First-principles data

formula, symmetry, case, method, remark, result
Pr2(HPO3)3·H2O, P21/c, "Mg on Pr's site, site 4e at 0.32 0.08 0.27", r2SCAN with HSE06 band edges, further charges may be stable, zero-phonon energy for electron capture at a centre of charge 0 5.67 eV; lattice relaxation energy for electron capture by the 0 charge state 1.75 eV; mean phonon energy E_ph for capture of an electron by the 0 charge state 92 meV; classical barrier for nonradiative electron capture in the 0 charge state 2.19 eV; emission peak energy for radiative electron capture in charge state 0 3.92 eV; emission FWHM at 300 K for electron capture in charge state 0 0.97 eV
Mg4In2N, I41/amd, "(101) surface, ending in Mg over MgN, Mg and In", r2SCAN, -, displacement of surface magnesium atoms away from the middle of the slab -0.28 angstrom
MoCdTeO6, P-421m, "point defect N_O, on the 4e position, fractional coordinates 0.28, 0.78, 0.79", DD-RSH-CAM, further charges may be stable, ε(3+/1-) − E_v 2.10 eV; E_c − ε(3+/1-) 3.13 eV
Y2OS2, P21/c, "(100) surface, ending in S over Y", r2SCAN, -, surface energy 0.9 J/m2
La4Al2O9, P21/c, "La on Al's site, site 4e at 0.15 0.19 0.62, in the growth that favours it most", r2SCAN with HSE06 band edges, -, ΔH_f (E_F = E_VBM + E_g/2) 1.93 eV
Sn5Te6(10-11), R-3m, "Te termination above Sn, Te and Sn", r2SCAN+rVV10, -, work function 4.7 eV
SrNiSe2O8(0001), R-3, "a half-occupied layer of Sr termination above O, from the bulk band edges", r2SCAN+U, -, ionisation energy 6.0 eV
Mo2WTe2Se4, P3m1, "point defect V_Se, 1a site at (0, 0, 0.39)", r2SCAN+rVV10 with HSE06 band edges, -, "ZPL energy for hole capture by the -1 charge state 0.55 eV; d_FC (hole capture, initial charge state -1) 0.10 eV; average phonon energy for hole capture in charge state -1 19 meV; HR factor S, lower limit (h⁺ capture, charge state -1) 5.1; classical activation energy for non-radiative capture of a hole by the defect with charge -1 0.52 eV; free-to-bound emission peak (radiative hole capture, initial q = -1) 0.45 eV"
Ga0.867Mo0.133As, F-43m, random alloy, HSE06, -, calculated bandgap 0.3 eV
CaGaGe, P63/mmc, "(10-10) surface, ending in half a plane of Ca over GaGe", r2SCAN, -, work function 3.2 eV
C10Cl8, P21/c, "point defect Se_Cl, on the 4e position, fractional coordinates 0.47, 0.5, 0.16", r2SCAN+rVV10 with HSE06 band edges, -, ε(0/1-) − E_v 1.76 eV; E_c − ε(0/1-) 1.15 eV
V2Te2O9, P21/c, point defect H_i, r2SCAN with HSE06 band edges, -, "ZPL energy for hole capture by the 0 charge state 2.10 eV; d_FC (hole capture, initial charge state 0) 0.75 eV; average phonon energy for hole capture in charge state 0 76 meV; classical activation energy for non-radiative capture of a hole by the defect with charge 0 0.61 eV; free-to-bound emission peak (radiative hole capture, initial q = 0) 1.35 eV; emission FWHM at 300 K for hole capture in charge state 0 0.59 eV"